Calculated properties

ordered WS1.5Se0.5 in No. 164, substitutional As impurity at the Se site, 1 in 6
functional: LDA
remark: doubtful: it includes the strain energy of another functional's geometry
substitution energy: 1.45 eV

Cr3B4(100) surface in No. 71, 4.4 Å film
functional: GGA-PBE
remark: doubtful
surface energy: 3.69 J/m²

GeC7 in Amm2
functional: GGA-PBE
lattice constant a: 2.704 Å
lattice constant b: 5.508 Å
lattice constant c: 7.832 Å
density: 4.462 g/cm³
mean distance to the nearest neighbour: 1.604 Å
mean distance from Ge to its 4 nearest neighbours: 1.828 Å

ZnMgCd4Se2Te4 in No. 156
functional: GGA-PBEsol
formation energy: -0.53 eV per atom

ordered Ge0.5Si2.5N4 in No. 82, substitutional In impurity at the Si site (site 2 of 2), 1 in 10
functional: GGA-PBE
lattice constant a: 6.618 Å
lattice constant c: 6.773 Å
mean distance from the doped site to its 4 nearest neighbours: 2.104 Å
change in volume per atom: 4.457 %

GaTi2As3 in No. 187
functional: LDA
density of states within about 0.4 eV of the Fermi level: 0.618 states/eV per atom

Al2NP in P3m1, neutral N-on-P antisite, 36-atom cell
functional: GGA-PBEsol
mean outward shift of the defect site's first shell of neighbours: -0.303 Å
largest shift of a host atom: 0.385 Å

NiSi2 in No. 140, neutral Si monovacancy, under +0.8% of biaxial strain in the (001) plane, 24-atom cell
functional: GGA-PBEsol
mean outward shift of the defect site's first shell of neighbours: 0.121 Å
largest shift of a host atom: 0.193 Å

VInO4 in No. 63
functional: LDA
formation energy: -2.34 eV per atom

ordered Hf0.5Ti0.5N in No. 123, substitutional W impurity at the Hf site, 25% W
functional: LDA
density of states within about 0.4 eV of the Fermi level: 0.365 states/eV per atom

Si2CGe in No. 115, neutral interstitial Li atom, 32-atom cell
functional: r2SCAN+D3(BJ)-ATM+SOC
density of states within about 0.4 eV of the Fermi level: 0.135 states/eV per atom

PbAg in No. 221, neutral interstitial C atom, 32-atom cell
functional: LAK
density of states within about 0.4 eV of the Fermi level: 0.387 states/eV per atom

GaBAs2 in R3m, (11-20) surface, 7.4 Å film
functional: SevenNet-0 (machine-learned potential)
surface energy: 0.30 J/m²

cubic perovskite CdCsF3 in No. 221, neutral Cd monovacancy, 35-atom cell
functional: GGA-PBE
net spin moment of the cell: 1.996 μB
largest spin moment on one atom: 0.084 μB

WMg in No. 65, neutral Mg monovacancy, under -1.5% of biaxial strain in the (001) plane, 36-atom cell, Mg-rich
functional: GGA-PBEsol
formation energy: 0.71 eV

GeSi5(11-20) surface in No. 156, 7.8 Å film, hydrogen-capped
functional: WC
remark: doubtful: it includes the strain energy of another functional's geometry
surface energy relative to the bulk and H2 molecules: 0.180 J/m²

ordered Sn0.25Si0.25Ge0.5 in No. 160
functional: GGA-PBE
density of states within about 0.4 eV of the Fermi level: 0.082 states/eV per atom

ZnPbSe2 in No. 160, ultrathin sheet, 2 layers
functional: LDA
remark: doubtful
electron affinity: 4.91 eV

GeSi2(11-20) surface in No. 156, 3.9 Å film, hydrogen-capped
functional: HSEsol
ionization energy: 5.55 eV

AlCrMo in No. 107
functional: GGA-PBEsol
elastic constant C13: 141.0 GPa
elastic constant C33: 282.3 GPa
elastic constant C44: 90.34 GPa
Poisson's ratio (Hill average): 0.291
longitudinal speed of sound in a polycrystal: 6.797 km/s
transverse speed of sound in a polycrystal: 3.687 km/s

Sc3In2N5 in Immm, (010) surface, 4.5 Å film
functional: rev-vdW-DF2
ionization energy: 4.21 eV

VOF in No. 59, ultrathin sheet, 2 layers
functional: PBE+D3(BJ)
mean distance to the nearest neighbour: 1.968 Å
height between the outermost atoms: 10.07 Å

Na4SeSO8 in No. 22
functional: LDA
remark: doubtful
hole mass (harmonic mean over directions): 3.967 m_e

diamond-cubic Ge(001) surface, 4.3 Å film, hydrogen-capped
functional: r2SCAN+D3(BJ)
computed smallest direct gap: 2.595 eV

SiC in Imm2, neutral Si vacancy, under +2.25% of biaxial strain in the (110) plane, 32-atom cell
functional: GGA-PBE
mean outward shift of the defect site's first shell of neighbours: 0.216 Å
largest shift of a host atom: 0.245 Å

greenockite (CdS), substitutional Br impurity at the S site, 1 in 24
functional: r2SCAN+D3(BJ)
remark: doubtful: it includes the strain energy of another functional's geometry
substitution energy: 1.06 eV

CrF3 in No. 167, neutral F monovacancy, 32-atom cell
functional: r²SCAN
mean outward shift of the defect site's first shell of neighbours: -0.007 Å
largest shift of a host atom: 0.068 Å

NiBaS2(100) surface in No. 129, 4.3 Å film
functional: GGA-PBEsol
work function: 4.05 eV

W3TaTi2 in No. 156
functional: EAM (force field)
lowest optical phonon at the zone centre (negative if imaginary): 111.0 cm⁻¹

TiLiO2(110) surface in No. 123, 6.3 Å film
functional: GGA-PBE
work function: 2.33 eV

FeTeS(010) surface in No. 31, 9.6 Å film
functional: GGA-PBEsol
remark: doubtful
computed band gap: 0.00 eV

Zn4SSeTe2 in No. 8, neutral Te antisite on the S site, 32-atom cell
functional: GGA-PBE
mean outward shift of the defect site's first shell of neighbours: 0.226 Å
largest shift of a host atom: 0.240 Å